transition-state theory on rev-vdW-DF2//r²SCAN+rVV10 gives the reaction [C8H18O3P]* + Mo(CO)6 → [C8H18O3P]Mo(CO)5* + CO at a full inhibitor layer of octylphosphonic acid (bound by OctPO3H2 → PC8H18O3* + ½ H2; 5.0 per nm²) on clean (100) surface of TiN (in-plane cell area 1.78 nm², pressure of the gas 10 Pa) (remark: not checked against measurements; from a constrained structure, not a true saddle; its electronic state is in doubt; the final products' energy is unknown; with estimated vibrations) a log10 of the net turnover frequency in s⁻¹ at 150 °C, neglecting competing reactions of -47.4, a log10 of the net turnover frequency in s⁻¹ at 250 °C, neglecting competing reactions of -38.7 and a log10 of the net turnover frequency in s⁻¹ at 350 °C, neglecting competing reactions of -32.8.

transition-state theory on rev-vdW-DF2//r²SCAN+rVV10 predicts that the reaction O-H* + HfCl4 → O-HfCl3* + HCl at a full inhibitor layer of butanethiol (bound by BuSH + OH* → C4H9S* + H2O; 3.8 per nm²), less one molecule per cell, on monoclinic HfO2(-111) hydroxylated to 2.3 OH/nm² at terminal sites and 2.3 OH/nm² at bridging sites (in-plane cell area 1.31 nm², pressure of the gas 10 Pa) (remark: not checked against measurements; from a constrained structure, not a true saddle; with estimated vibrations) has an Arrhenius activation energy for reaction from the adsorbed state (250 °C) of 0.61 eV, a log10 of the forward rate constant from the adsorbed state (s⁻¹) at 250 °C of 7.2, a log10(k_rev/s⁻¹) at 250 °C of 12.6 and a log10 of the fraction of impinging molecules that react at 250 °C of 0.0.

transition-state theory on r²SCAN+rVV10 gives Mo(CO)6 adsorbed on O-precovered W(110) (θ = 0.5 ML, threefold hollows, 2×1 structure) (in-plane cell area 1.13 nm², pressure of the gas 10 Pa) (remark: not checked against measurements; a bond of the adsorbed molecule is much longer than in the gas) a common logarithm of the fraction of sites occupied by the intact molecule at equilibrium at 250 °C, disregarding reactions of -4.5.

transition-state theory on r²SCAN+rVV10 gives the reaction Ru(acac)3 → Ru(acac)2* + acac* (Ru(acac)3 = tris(acetylacetonato)ruthenium) at a full inhibitor layer of (dimethylamino)trimethylsilane (bound by SiMe3(NMe2) → SiC5H14N* + ½ H2; 1.9 per nm²) on bare Ru(0001) (1.57 nm² cell, gas at 10 Pa) (remark: not checked against measurements; from a constrained structure, not a true saddle; the inhibitors move aside, over an unknown barrier; with estimated vibrations) a log10 A (s⁻¹), reaction from the adsorbed state, 250 °C of 8.6 and a log10 of the forward rate constant from the adsorbed state (s⁻¹) at 250 °C of -25.2.

transition-state theory on HSE06-D3(BJ)//r²SCAN+rVV10 predicts that the reaction O-[C3H9Si]* + GaMe3 → O-GaMe2* + [C3H9Si]Me (GaMe3 = trimethylgallium) at a full inhibitor layer of (dimethylamino)trimethylsilane (bound by SiMe3(NMe2) + H* → SiC3H9* + C2H7N; 2.8 per nm²), less one molecule per cell, on a-SiO2 with an OH site density of 4.1 sites/nm² (in-plane cell area 1.45 nm², pressure of the gas 10 Pa) (remark: not checked against measurements; one patch of a glass that a learned potential made; the slab has a lower form; with estimated vibrations) has a log10 of the forward rate constant from the adsorbed state (s⁻¹) at 250 °C of -9.9.

transition-state theory on optB88-vdW//r²SCAN+rVV10 predicts that the reaction Ir(MeCp)(chd) → C12H14Ir* + H* (by C-H scission; Ir(MeCp)(chd) = (1,3-cyclohexadiene)(methylcyclopentadienyl)iridium) at a full inhibitor layer of aniline (bound by aniline → C6H6N* + ½ H2; 5.4 per nm²) on clean Cu(111) (in-plane cell area 1.48 nm², pressure of the gas 10 Pa) (remark: not checked against measurements; a surface atom is drawn up, over an unknown barrier; from a constrained structure, not a true saddle; the final products' energy is unknown; with estimated vibrations) has a log10 of the net turnover frequency in s⁻¹ at 150 °C, neglecting competing reactions of -25.4, a log10 of the net turnover frequency in s⁻¹ at 250 °C, neglecting competing reactions of -20.8 and a log10 of the net turnover frequency in s⁻¹ at 350 °C, neglecting competing reactions of -17.6.